Calculated properties

## alpha-cristobalite SiO2 (101) surface carrying 4.9 × 10¹⁴ single silanols/cm², band of the O-H stretch of hydrogen-bonded OH bonded to Si (one mode per cell) at the reacting site before the step O-MoCl4* + SiH4 → O-MoHCl3* + SiH3Cl (earlier: MoCl5 binds at O-H and loses Cl as HCl), 1.6 nm² cell
rev-vdW-DF2 results
remark: not checked against measurements
infrared intensity (per cell, field normal to the surface): 73 km/mol